First-principles data

DFT (PBE) gives 2H-CSi (space group P63mc) (hexagonal wurtzite as starting point) (remark: doubtful: it includes the strain energy of another functional's geometry) a ΔE relative to P63mc (form 1) of 4.66 meV/atom.